1. KLi₂SiF₈ (P-1, No. 2): HSE sizes of the largest moments within atomic spheres (F) 0.48 μB
2. CaAgZnF₆ (P4₂nm, No. 102): HSE sizes of the largest moments within atomic spheres (Ag) 0.64 μB